Simulation summary

Q: What does r²SCAN+rVV10 give for initially bare GaN(10$\bar{1}$0) after substitution of 2.0 N per nm², each by 3 F (0.99 nm² supercell)?
A: The mean Bader charge (added F bonded to 1 Ga) is -0.72 e and the mean F-Ga bond length (added F bonded to 1 Ga) is 1.742 Å.

Q: What does r²SCAN+rVV10 give for hydroxylated α-Al2O3(1-102), with 4.1 terminal OH and 4.1 bridging OH per nm², after adsorbing 1.6 HF per nm² (1.22 nm² supercell) (remark: the starting surface has a lower form)?
A: The mean Bader charge (added F bonded to 1 Al) is -0.88 e and the mean F-Al bond length (added F bonded to 1 Al) is 1.753 Å.

Q: What does r²SCAN+rVV10 give for the originally bare (010) face of alpha-MoO$_{3}$ with 5.4 oxygen atoms removed per square nanometer and 2 Cl put in place of each (1.29 nm² supercell) (remark: a rebuilt layer, which a real surface needn't reach; the slab may be too thin)?
A: The mean Bader charge (added Cl bonded to 1 Mo) is -0.44 e and the mean Cl-Mo bond length (added Cl bonded to 1 Mo) is 2.293 Å.

Q: What does r²SCAN+rVV10 give for bare W(100) following fluorine adsorption, 15.0 × 10¹⁴ cm⁻² F added (0.80 nm² supercell) (remark: r2SCAN+rVV10's magnetism here may be an artefact)?
A: The mean Bader charge (added F bonded to 2 W) is -0.68 e and the mean F-W bond length (added F bonded to 2 W) is 2.093 Å.